Crystal; Symmetry; Method; Result
Cs3 O8 P2 Pm1; No. 164; r2SCAN shifted to the HSE06 gap; "n_∞ 1.67; high-frequency relative permittivity 2.80; 589 nm refractive index 1.69; long-wavelength birefringence 0.022; Δn(589 nm) 0.023; Abbe number 60"
Na4 Pu1 S8 Sc3; No. 166; r2SCAN shifted to the HSE06 gap; "n_∞ 2.34; high-frequency relative permittivity 5.47; 589 nm refractive index 2.67; long-wavelength birefringence 0.246; Δn(589 nm) 0.650; direct absorption onset at α = 1 μm⁻¹ 1.97 eV"
Ga1 In1 Se2 Te2 Zn1; No. 5; r2SCAN+rVV10 shifted to the HSE06 gap; "n_∞ 2.78; high-frequency relative permittivity 7.70; 589 nm refractive index 3.19; long-wavelength birefringence 0.066; Δn(589 nm) 0.088; direct absorption onset at α = 1 μm⁻¹ 2.01 eV"
Ca(VO)2(PO4)2·4H2O; P1; r2SCAN+U shifted to the HSE06 gap; "n_∞ 1.71; high-frequency relative permittivity 2.91; 589 nm refractive index 1.73; long-wavelength birefringence 0.137; Δn(589 nm) 0.144; Abbe number 48"
RbK3P2O7; C2221; r2SCAN shifted to the HSE06 gap; "n_∞ 1.52; high-frequency relative permittivity 2.32; 589 nm refractive index 1.53; long-wavelength birefringence 0.007; Δn(589 nm) 0.007; Abbe number 76"
In1 O3 Si1; No. 162; r2SCAN shifted to the HSE06 gap; "n_∞ 1.85; high-frequency relative permittivity 3.42; 589 nm refractive index 1.89; long-wavelength birefringence 0.132; Δn(589 nm) 0.158; Abbe number 28"
Be2 H2 P1 Rb1; No. 63; r2SCAN shifted to the HSE06 gap; "n_∞ 2.05; high-frequency relative permittivity 4.19; 589 nm refractive index 2.13; long-wavelength birefringence 0.089; Δn(589 nm) 0.109; Abbe number 18"
Li1 O4 Rh1 Zr1; No. 74; r2SCAN shifted to the HSE06 gap; "n_∞ 2.15; high-frequency relative permittivity 4.64; 589 nm refractive index 2.22; long-wavelength birefringence 0.071; Δn(589 nm) 0.097; Abbe number 23"